First-principles data

At the PET-OMat-S (machine-learned potential) level, V_Rh^{×} in Mg4Rh2PtAu [R-3m] (32-atom supercell, elemental reference states) shows a ΔE_f of 0.8 eV.
According to HSE, Ge2SiN4 [I-42d] has a calculated largest energy gap near the Fermi level of 4.213 eV and a calculated HOMO-LUMO gap of 4.213 eV.
According to r²SCAN, Al_Cd in CdZn2Se3 [I-4m2] (1 of 5 replaced) has a lattice parameter a of 4.109 Å, a lattice parameter c of 17.51 Å, an average nearest-neighbor distance at the 4-coordinate dopant site of 2.435 Å and a per-atom volume change ΔV/V_0 of 0.005 %.
At the r²SCAN level, In_Ga in BaMnGa2Ge [P2/m] (1 of 12 replaced) shows a DOS near E_F (about ±0.4 eV) of 0.375 states/eV per atom.
At the BEEF-vdW level, CoAg3Cu2(11-20) [P3m1] (thickness t = 6.8 Å) shows a workfunction of 4.5 eV.
At the HSE level, a 2D slab of ReTe2 shows a calculated largest energy gap near the Fermi level of 1.502 eV and a calculated HOMO-LUMO gap of 1.502 eV.
According to HSE, V_O^{×} (next to 2 Al and 2 Ti) in Al4ZrTiO10 [Amm2] (supercell size: 48 atoms) has a mean outward relaxation of the nearest neighbours around the defect of 0.023 Å and a maximum change in position of a host atom of 0.090 Å.
According to DFT-LDA, YNi4Sn6 [I-42m] has an atomic volume of 18 A^3/atom.
According to r²SCAN, a (11-20) slab of Pt2PdTe6 (t_film ≈ 10 Å, surface ∥ parent {10-10}_hex, Se replacing the outermost Te) has a workfunction of 5.4 eV.
At the PBEsol+U level, KCr3S5 [C2/m] (remark: not the ground state) shows a maximum spin magnetic moment on a single atom of 3.281 μB.
According to r²SCAN, Ti3Co2Ga3(10-10) [P-62m] (thickness t = 11.4 Å) has a DOS near E_F (about ±0.2 eV) of 0.681 states/eV per atom.
At the MACE-MPA-0 (machine-learned potential) level, Ag6NbSbSe6Te2 [R3m] shows an atomic volume of 34 A^3/atom.